DFT results

[HSE] SrMgZn₂H₇F in Amm2, #38: highest zone-centre vibration of the computed cell = 1631 cm⁻¹
[HSE] Al₂Ga₂TiO₈ in C2/m, #12: highest zone-centre vibration of the computed cell = 882.8 cm⁻¹, energy of mixing from Ga4TiO8 and Al4TiO8 in the C2/m structure = 8.874 meV/atom
[rVV10] H₂BiSbS₄ in Cm, #8: highest zone-centre vibration of the computed cell = 2501 cm⁻¹
[CHGNet 0.3.0 (machine-learned potential)] AlIn3N2PAs in P1: highest zone-centre vibration of the computed cell = 453.3 cm⁻¹, energy of mixing from In4N2PAs and Al4N2PAs in the I-4 structure = -26.82 meV/atom
[PET-OMat-S (machine-learned potential)] ordered K₀.₂₅Rb₀.₇₅SrAs in I4mm, #107: highest zone-centre vibration of the computed cell = 161.7 cm⁻¹
[LDA] Bi₂TeSe₂ in C2/m, #12: highest zone-centre vibration of the computed cell = 167.4 cm⁻¹
[GGA-PBEsol] CaAuP in Cmcm, #63: highest zone-centre vibration of the computed cell = 331.1 cm⁻¹
[r2SCAN+D3(BJ)-ATM] LiZrPdGa in I4̄m2, #119: highest zone-centre vibration of the computed cell = 410.1 cm⁻¹
[r2SCAN+rVV10] Sn₂S₃ in C2/m, #12: highest zone-centre vibration of the computed cell = 337.6 cm⁻¹
[r2SCAN+D3(BJ)-ATM] Rb2NbSeBr3Cl2 in Fmm2: highest zone-centre vibration of the computed cell = 344.3 cm⁻¹, energy of mixing from Rb2NbSeCl5 and Rb2NbSeBr5 in the I4mm structure = -1.750 meV/atom
[GGA-PBEsol] ordered Zn₀.₂₅Cd₀.₇₅S in Pm3̄m, #221: highest zone-centre vibration of the computed cell = 270.9 cm⁻¹
[optPBE-vdW] ScAl3N4 in Amm2: highest zone-centre vibration of the computed cell = 787.6 cm⁻¹
[r²SCAN] ordered Hf₀.₅Zr₀.₅O₂ in P4̄m2, #115, superlattice period 1 + 1: highest zone-centre vibration of the computed cell = 659.8 cm⁻¹
[PET-OMat-S (machine-learned potential)] Rh₃AgGa₂ in P4/mmm, #123: highest zone-centre vibration of the computed cell = 240.8 cm⁻¹
[r²SCAN] Ac₄Se₃SCl₄ in P4̄3m, #215: highest zone-centre vibration of the computed cell = 223.6 cm⁻¹, energy of mixing from AcSCl and AcSeCl in the F-43m structure = 2.115 meV/atom
[SevenNet-0 (machine-learned potential)] VPd2Pt in P4/mmm: highest zone-centre vibration of the computed cell = 207.9 cm⁻¹, energy of mixing from VPt3 and VPd3 in the Pm-3m structure = -13.35 meV/atom
[r²SCAN] SrAuSb in F4̄3m, #216: highest zone-centre vibration of the computed cell = 151.3 cm⁻¹
[PET-MAD-S 1.6 (machine-learned potential)] TaPbSe2 in P-6m2: highest zone-centre vibration of the computed cell = 253.6 cm⁻¹
[PET-OMAD-S (machine-learned potential)] SrSn₄Se₃S₂ in Immm, #71: highest zone-centre vibration of the computed cell = 214.4 cm⁻¹
[MACE-MPA-0 (machine-learned potential)] In₂Ge₂ScGaTe₆ in C2, #5: highest zone-centre vibration of the computed cell = 158.6 cm⁻¹
[PET-MAD-S 1.6 (machine-learned potential)] Rb2ZrClI5 in I4mm: highest zone-centre vibration of the computed cell = 311.6 cm⁻¹
[r2SCAN+D3(BJ)-ATM] CaI₂ in P6̄2m, #189: highest zone-centre vibration of the computed cell = 141.7 cm⁻¹
[PET-MAD-S 1.6 (machine-learned potential)] WS₃ in P4/ncc, #130 (remark: doubtful: it relaxed to a cell whose proportions differ from the given one's by over 8%): highest zone-centre vibration of the computed cell = 538.7 cm⁻¹
[GGA-PBEsol] cotunnite-type ZrO₂ in Pnma, #62: highest zone-centre vibration of the computed cell = 678.0 cm⁻¹
[r²SCAN] Hf3ZrSb2 in C2/m (remark: doubtful: differences from other cells or methods may come from unequal k-meshes, smearings or other settings): highest zone-centre vibration of the computed cell = 253.3 cm⁻¹
[MACE-MPA-0 (machine-learned potential)] Pd₂CuSn₂ in C2/m, #12: highest zone-centre vibration of the computed cell = 160.9 cm⁻¹
[PET-OMat-S (machine-learned potential)] ScIrCoIn in I4̄m2, #119: highest zone-centre vibration of the computed cell = 251.5 cm⁻¹
[r2SCAN+D3(BJ)] YScV2O8 in I-4: highest zone-centre vibration of the computed cell = 846.9 cm⁻¹, energy of mixing from ScVO4 and YVO4 in the I41/a structure = 13.22 meV/atom
[PET-OMat-S (machine-learned potential)] Sc3Ir2Tl in P4/mmm: highest zone-centre vibration of the computed cell = 315.8 cm⁻¹
[GGA-PBEsol] ordered Sr₀.₇₅Ca₀.₂₅S in Pm3̄m, #221: highest zone-centre vibration of the computed cell = 232.1 cm⁻¹, Poisson's ratio (Hill average) = 0.232, longitudinal speed of sound in a polycrystal = 5.430 km/s, transverse speed of sound in a polycrystal = 3.208 km/s, elastic Debye temperature = 359.0 K
[LC-ωPBE] MgVO₂ in C2/m, #12, uniaxial strain ε = +1% along [100]: highest zone-centre vibration of the computed cell = 581.6 cm⁻¹, largest spin moment on one atom = 2.388 μB, energy relative to the unstrained cell = 0.796 meV/atom, uniaxial stress, positive in tension = 2.638 GPa
[GGA-PBEsol] FrBaF₃ in Pm3̄m, #221: highest zone-centre vibration of the computed cell = 422.4 cm⁻¹